Computed values

GeSi2O6 (C2) | HSE | formation enthalpy -2.50 eV per atom
HfTiTa2B4 (Pmm2) | r²SCAN | formation enthalpy -0.85 eV per atom